- SrTiO<sub>3</sub> (strontium titanium oxide) in Imma, (101)-oriented surface, terminated by Sr<sub>2</sub>O<sub>2</sub> over O, from the bulk band edges: HSE EA 1.06 eV; vs measured: SrTiO3 (Pm-3m): electron affinity = 3.9 eV
- Li2La2Ti3O10 in I4/mmm, (101) surface, ending in half a plane of O over La, from the bulk band edges: r²SCAN EA 3.10 eV
- Sr<sub>5</sub>As<sub>2</sub>OS (110) in P4/mmm, terminated by a half-occupied layer of Sr over Sr<sub>3</sub>As<sub>2</sub>OS, from the bulk band edges: HSE EA 0.72 eV
- wurtzite indium(III) antimonide (21-30), terminated by InSb over InSb, from the bulk band edges: r²SCAN+rVV10 EA 4.49 eV; vs measured: InSb (phase not stated): electron affinity = 4.59 eV (77 K)
- AgHg<sub>2</sub>InS<sub>4</sub> (001) in I-42m, terminated by a half-occupied layer of Hg over 2 S, from the bulk band edges: r²SCAN+rVV10 EA 5.29 eV
- Cd<sub>7</sub>ZnTe<sub>8</sub> (100) in F-43m, terminated by a half-occupied layer of Cd over 4 Te, from the bulk band edges: r²SCAN+rVV10 EA 4.08 eV
- Ca<sub>3</sub>Co<sub>2</sub>O<sub>6</sub> (11-1) in C2/c, terminated by 2 Ca over 2 O, from the bulk band edges: HSE EA 1.56 eV
- CsOH·3H<sub>2</sub>O (100) in P2<sub>1</sub>/c, terminated by 2 H over 2 O, from the bulk band edges: r²SCAN+rVV10 EA 1.22 eV
- AgInTeSe (11-1) in Cc, terminated by Se over In, from the bulk band edges: HSE EA 4.81 eV
- MgHgO<sub>2</sub> (001) in C2/c, terminated by O over MgHg, from the bulk band edges: r²SCAN EA 3.54 eV
- Sr<sub>2</sub>MgRhO<sub>6</sub> (110) in I4/m, terminated by Sr<sub>2</sub>O<sub>2</sub> over O, from the bulk band edges: r²SCAN EA 4.24 eV
- PdSiS<sub>3</sub> (001) in C2/m, terminated by S over Si, from the bulk band edges: HSE EA 4.50 eV